Calculated properties

Crystal  Space group  Case  Functional  Smallest ruthenium–ruthenium separation at maximum stress between atoms that were neighbours at zero strain [Å]  Maximum Ru-Ru distance at maximum stress among pairs that are neighbors at zero strain [Å]
ruthenium  P6$_{3}$/mmc  sheared along [1$\bar{1}$00] on the (0001) plane with hydrostatic pressure held at 8 GPa, remaining stresses relaxed, stress and strain referenced to the hydrostatically compressed crystal  r²SCAN  2.52  2.86